a-InGaO (In:Ga = 2:1), In atom (neighbours O at 2.10, 2.11, 2.17, 2.27 and 2.35 Å; H at 1.89 Å; nearest metal Ga at 3.16 Å; 1.89 Å from the defect) at an O vacancy holding one H (charge +1; as H on metal; the missing O was bonded to 3 In and 1 Ga; nearest metals In at 2.2 Å, In at 2.2 Å, In at 2.2 Å, Ga at 2.3 Å and Ga at 4.0 Å) | HSE06 on r2SCAN geometries (remark: such values missed their lab check, which had only other elements; a learned potential made the glass; the sign means little, as η is near 1) | ¹¹⁵In C_Q: -181 MHz | EFG tensor asymmetry: 0.92